With our DFT code (r2SCAN), we obtain for ZnTe:As (N_As = 10^20 cm⁻³, T_growth = 1000 °C, anion share = 0.4) a log10 of the holes per cm³ of 20.00, an acceptor level of 0.0447 eV, a log10 of the compensating charge per cm³ of 14.86 and a supersaturation of -0.189 eV.
Calculations on a full-Heusler Ni2MnSn(210) slab with learned potential, on a structure that it relaxed and DFT didn't yield an adsorption energy of H by a learned potential, which relaxed the structure of -0.67 eV.
Calculations on AcOSe in Cmce, No. 64 with PET-OMat, on slabs that it relaxed and DFT didn't yield a mean surface energy of the equilibrium shape, from slabs that a learned potential alone relaxed of 0.50 J/m², a share of the equilibrium shape on its main form of face, from slabs that a learned potential alone relaxed of 69 %, a flatness of the equilibrium shape, from slabs that a learned potential alone relaxed of 1.45, an elongation of the equilibrium shape, from slabs that a learned potential alone relaxed of 1.01 and a sphericity of the equilibrium shape, from slabs that a learned potential alone relaxed of 0.90.
With r2SCAN, we obtain for Sr2MgH6 in P-3, No. 147 an energy of formation of -0.5 eV per atom.
With PET-MAD corrected by r2SCAN, by classical dynamics, we obtain for LaClF2 in Cmcm, No. 63 (remark: an upper limit) a log10 of F's tracer diffusion coefficient (or its upper limit) at 800 K in the perfect crystal, in dynamics under a potential corrected by DFT of -8.48 cm²/s and a log ionic conductivity of F (or its upper limit) at 800 K in the perfect crystal of -3.71 log₁₀ of S/cm.
Calculations on Cr³⁺-activated Cs2NaInCl6 under 5 GPa with our DFT code and PySCF (periodic CASCI) yield a ²E level of 1.652 eV, a Stokes shift of ⁴T2 of 0.326 eV and an emission energy of 1.198 eV.
Calculations on a 2H-AlGaN2 layer (5 µm, 1.2e16 cm⁻³ doping) with PBEsol yield an energy above the binaries of 7.9 meV per atom.
With r2SCAN, we obtain for Mg2TiO3 in P6_3/mmc, No. 194 an energy of formation of -2.9 eV per atom.
Calculations on IrPTe in Pbca, No. 61 with DD-RSH-CAM with spin-orbit coupling yield a calculated band gap of 1.6 eV.
With r2SCAN+rVV10, we obtain for CsHf3ZrN5 in R3m, No. 160 a bulk modulus of 173 GPa, a shear modulus of 98 GPa and a Young's modulus of 246 GPa.
With PET-MAD corrected by r2SCAN+rVV10, by classical dynamics, we obtain for Cs2Ag2IBr3 in Amm2 (remark: an upper limit) a log tracer diffusion coefficient of Ag (or its upper limit) at 600 K in the perfect crystal of -8.42 log₁₀ of cm²/s and a log10 of Ag's ionic conductivity (or its upper limit) at 600 K in the perfect crystal, in dynamics under a potential corrected by DFT of -4.11 S/cm.
With PBE, we obtain for the −1%-strained surface terminated by H3CO–Si–CH2–Si(O)–NH2 dimers a strain and crowding energy of 1.33 eV per dimer.
Calculations on the (10-17) surface of SrYTe2 in R-3m with PBE yield a surface energy of 0.5 J/m².
With r2SCAN, we obtain for TbCoGa5 in P4/mmm (remark: 4f moments left out) a net moment of 0.0 μB per atom.
With r2SCAN+U, we obtain for PbNiTeO6 in P312, No. 149 a density of 6.81 g/cm³ and an energy above competing phases of 49 meV/atom.
With the study of a defect (r2SCAN+rVV10, against HSE06's band edges), we obtain for the H_i defect in CsCu2NbTe4 in Ama2, No. 40 a defect's formation energy in mid-gap, under the growth that favours it of 1.87 eV and a formation energy of interstitial H⁺ at the valence-band top of 1.16 eV.